Computed values

Calculations on the scandium hafnium silicide ScHf₃Si₄ [Pm, #6] with r2SCAN+rVV10 yield an atomic volume of 17.0 Å3/atom.
With PBEsol, we obtain for BaCa2PN [Cc] an atomic volume of 23.6 Å3/atom.